First-principles data

formula & symmetry & method & net magnetic moment [μB per atom] \\
\hline
monoclinic Ru3Co3Ni2Al4 & #10 & PBEsol & 0.14 \\